DFT results

1. HfTiZnIn (P4mm): DFT-PBEsol volume per atom 17.9 Å3/atom
2. Sr2CdO3 (P-3m1): DFT-PBEsol volume per atom 15.3 Å3/atom